Simulation summary

According to r2SCAN+rVV10, one Zr atom adsorbed on a monolayer of h-BN has a distance to the nearest N atom (at its lowest site) of 2.58 Å, a height above the clean surface's outermost atom (at its lowest site) of 2.20 Å, a Bader charge (at its lowest site) of 0.41 e and a magnitude of its Hirshfeld spin moment (at its lowest site) of 3.11 μB.

According to r2SCAN+rVV10, Bi_1 on clean GaN(10-10) has a distance to the nearest N atom (at the easiest hop's saddle) of 2.54 Å, a height above the clean surface's outermost atom (at the easiest hop's saddle) of 1.94 Å, a Bader charge (at the easiest hop's saddle) of 0.39 e and a magnitude of its Hirshfeld spin moment (at the easiest hop's saddle) of 0.30 μB.

According to r2SCAN+rVV10, one W adatom on 0.25 ML N/Pt(111) (remark: the adatom is metastable, as it's lower once it enters or rearranges the surface; the program warned about an electronic state; the added element's arrangement is assumed) has a distance to the nearest N atom (at its lowest site) of 1.90 Å, a height above the clean surface's outermost atom (at its lowest site) of 0.73 Å, a Bader charge (at its lowest site) of 1.99 e and a magnitude of its Hirshfeld spin moment (at its lowest site) of 0.00 μB.